Compound & Space group & System & Method & Result \\
\hline
tetragonal RbK3O2 & P-4m2 & - & r2SCAN & frequency of the lowest Γ-point optical mode (negative values denote imaginary frequencies) 56.16 cm^-1; directionally averaged lattice thermal conductivity κL at room temperature 2.173 W/m-K; phonon thermal conductivity perpendicular to the c-axis at room temperature 2.262 W/m-K; c-axis lattice thermal conductivity at room temperature 1.995 W/m-K; mean phonon thermal conductivity κph at room temperature, excluding phonon-isotope scattering 2.178 W/m-K \\
rhombohedral FrKF2 & R-3m & -2.4% biaxial strain parallel to (0001) & HSE06 & calculated minimum direct energy gap 7.138 eV \\